First-principles data

Formula  Symmetry  Theory  Bulk modulus B0 [GPa]
La6PS5  C2/m  DFT-PBEsol  88
Ca4Zn2Al  No. 166  DFT (LDA)  36